Simulation summary

Compound	Space group	Method	Inverse screening length μ [Å⁻¹]
sodium cadmium fluoride (Na2Cd3F8)	No. 166	a fit to the RPA's screening (on r2SCAN's bands)	1.37
zinc gallium aluminum oxide (ZnGaAlO4)	No. 74	a fit to the RPA's screening (on r2SCAN's bands)	1.48
β-ZnC2O4	-	a fit to the RPA's screening (on r2SCAN's bands)	1.47